1. amorphous C51Si31N18 at 2.903 g/cm³: r2SCAN+rVV10 (remark: a learned potential made the glass) pressure 0.2 GPa
2. amorphous HfNbWZrOx (Hf:Nb:W:Zr = 31:25:23:21): r2SCAN+rVV10 (remark: a learned potential made the glass; the cells have voids) electronic dielectric constant 4.24, static dielectric constant 17.8
3. amorphous AlTaOx (Al:Ta = 53:47): r2SCAN+rVV10 (remark: a learned potential made the glass) density 5.840 g/cm³, Young's modulus 111.022 GPa, mean coordination of the cations 5.088, mean bond length 1.890 Å, formation energy -3.099 eV/atom
4. amorphous Al-Hf-O-N (cation ratio Al:Hf = 56:44, N/(N+O) = 0.05): r2SCAN+rVV10 (remark: a learned potential made the glass) mean Born charge (Al) 2.90 e, mean Born charge (Hf) 4.66 e, mean Born charge (N) -2.70 e, mean Born charge (O) -2.17 e